Calculated properties

clean monoclinic HfO₂(001) slab, surface Hf atom (bonded to 5 O, and to O of the adsorbate; 0.9 Å below the adsorbate-free surface's top heavy atom) beside reacted acetic acid (split into C2H3O (on Hf and O) and OH (on Hf)), coverage 0.95 × 10¹⁴ cm⁻² | r2SCAN on r2SCAN+rVV10 geometries (remark: the surface is metastable, as it has a lower form; other products may be lower) | ground-state Bader charge of Hf: 2.64 e | Bader charge of Hf with the core hole (hole charge included): 2.78 e